Calculated properties

[r2SCAN+rVV10] C12H12Cl2CuN8O8 (C2/m): magnetization = 0.027 T
[r2SCAN+U] lithium hexafluorovanadate(III) (Pna2_1): magnetization = 0.23 T